Crystal, Space group, Case, Method, Remark, Result
stannite HgCu2SiTe4, -, "platinum dopant on a silicon site (Pt_Si), 1-in-5 replacement", MACE-MPA-0 (machine-learned potential), -, substitution energy 0.35 eV
CoSeBr, C2/m, -, r2SCAN+rVV10, -, volume 20.7 Å³/atom
(1 0 0) tetragonal Cu2NiMn surface, "I4/mmm, No. 139", thickness t = 7.0 Å, HSE12s, -, net moment 1.29 μB/atom
tetragonal Cu4Pt, "I4/mmm, No. 139", -, r²SCAN, -, volume 12.3 Å³/atom
(1 1 0) cubic TlHg surface, "Pm-3m, No. 221", thickness t = 5.3 Å, r²SCAN, -, mean distance to the nearest neighbour 3.317 Å; distance between the film's outermost nuclei 2.869 Å; shortest distance between two atoms 3.317 Å
(10-10) hexagonal AlFe3Y2 surface, "P63/mmc, No. 194", thickness t = 8.9 Å, r²SCAN, -, surface energy 1.23 J/m2
(1 0 1) tetragonal Ga4CuY5 surface, "P4/mmm, No. 123", thickness t = 6.8 Å, PBEsol, -, surface energy 1.35 J/m2
monoclinic ZrHf7C2N2, "C2, No. 5", -, MACE-MPA-0 (machine-learned potential), -, shear modulus (Hill average) 87.21 GPa; Young's modulus (Hill average) 222.5 GPa; highest zone-centre vibration of the computed cell 545.6 cm⁻¹; energy of mixing from Zr4CN and Hf4CN in the I-4m2 structure -4.164 meV/atom; Poisson's ratio (Hill average) 0.276; longitudinal speed of sound in a polycrystal 4.835 km/s
Zr6Ru5Pd, C2/m, "Hf substituting for Zr (14-fold site), 1 in 12", PBEsol, -, density of states within about 0.4 eV of the Fermi level 0.575 states/eV per atom
hexagonal AuMn2C, "P63/mmc, No. 194", -, r²SCAN, -, lattice constant a 2.927 Å; lattice constant c 13.12 Å
Ni4CuAuAl10, C2, -, r²SCAN, -, density of states within about 0.4 eV of the Fermi level 0.287 states/eV per atom; energy of mixing from Ni2CuAl5 and Ni2AuAl5 in the P2 structure -1.043 meV/atom
(1 0 0) monoclinic Cu2CsCl2I surface, "P21/m, No. 11", thickness t = 14.1 Å, HSE12s, -, electron affinity 1.95 eV
(0 0 1) scheelite-type VScO4 surface, -, thickness t = 13.2 Å, HSE06, -, mean distance to the nearest neighbour 1.777 Å; distance between the film's outermost nuclei 12.45 Å; shortest distance between two atoms 1.675 Å
rhombohedral PbBa2B6O12, "R-3, No. 148", "rubidium dopant on a barium site (Rb_Ba), 1-in-4 replacement", HISS, -, calculated widest gap near the Fermi level 3.899 eV; calculated gap between filled and empty levels 1.453 eV; net spin moment of the cell 1 μB; largest spin moment on one atom 0.264 μB
B2 VRu, Pm-3m, -, MS2, -, density of states within about 0.4 eV of the Fermi level 1.478 states/eV per atom
tetragonal Cu2Sc2Ba3O5S2, "I4/mmm, No. 139", "palladium dopant on a copper site (Pd_Cu), 1-in-4 replacement", PBEsol, "doubtful: the moment doesn't fit the electron count, so bands are partly filled on this k-mesh", net spin moment of the cell 0.732 μB; largest spin moment on one atom 0.188 μB